hydroxylated (0001) surface of wurtzite ZnO with 5.6 bridging OH groups per nm², N atom (in C6H15InN; bonded to 3 C; accepting an H bond from O) of the adsorbed product of the step O-H* + InMe2(dmp) → O-InMe(dmp)* + CH4 (dmp = 3-dimethylaminopropyl), adsorption density 0.92 nm⁻² by r²SCAN+rVV10 (remark: the slab has an unscreened polarization field; the product may have lower forms) -> shortest bond length N-C 1.45 Å, longest bond length N-C 1.46 Å, hydrogen-bond length from H to its acceptor (accepted from O) 1.84 Å, height above the adsorbate-free surface's top heavy atom 2.4 Å
4H-SiC (P63mc), P on C's site, 4H polytype, quasi-cubic (k) C site, charge +1 by r²SCAN + T-matrix (remark: not checked against measurements; the defect's scattering is probably a little low; a charged defect's resonance can depend on the cell's size) -> lowest resonant phonon-scattering frequency (sharp or broad, from the scattering phase shifts) 7.7 THz